Compound; Symmetry; Case; Method; Remark; me* [m₀]
Cs2LiCrBr6; P-3m1; -; PBEsol; doubtful; 1.61
TaMoReSe6; Cm; -; r2SCAN+D3(BJ); -; 0.93
Sc3InGa2Al4N10; C2; -; r2SCAN; -; 0.40
CsTiSe2; C2/c; -; PBEsol; doubtful: the gap is so narrow that the bands may be inverted; 1.64
SrCa3Zr4O12; Pm; -; PBEsol; -; 0.81
BeCd4Te5; Imm2; -; r2SCAN; -; 0.12
SrNi2F6; P-31m; -; HSE06; doubtful; 6.30
Cu2ZnSiS3Se; Cm; -; SCAN+rVV10; -; 0.20
VSn2O6; C2/m; -; HSE06; -; 3.05
RbGaSbH; P3m1; -; HSE06; -; 0.09
Ta3V3N10; Amm2; -; r2SCAN; doubtful; 0.86
LiAgGa2S4; I-4; -; r2SCAN; -; 0.26
Ga2SiO5; Cmcm; -; PBEsol; -; 0.33
ordered Cs0.5Rb0.5AuO; Immm; -; r2SCAN+D3(BJ)-ATM; -; 0.34
CsMgZn3P3; Pmm2; -; HSE06; -; 0.26
ZrPt2S2Se4; Cm; sheet, 1 layer; r2SCAN+D3(BJ); -; 0.90